Computed values

compound, system, functional, remark, isotropic ¹¹B hyperfine coupling constant [MHz], dipolar hyperfine coupling T of ¹¹B (A∥ = a_iso + 2T) [MHz]
zinc-blende BN, "C–vacancy defect pair (C_N–V_N), charge +1, spin 1/2, about Cs symmetry, nucleus: B with 4 N at 1.55 to 1.60 Å, 2.41 Å from the atom with the most spin, mean of 2 alike", r²SCAN on HSE06 geometries, in a test radical the isotropic part was over 25% off the all-electron value, 6.11, 0.87